Al2 N5 Sc2 Y1 (space group R3m) by PET-OMat-S (machine-learned potential) (remark: without LO-TO splitting) -> top zone-centre optical mode 690 cm⁻¹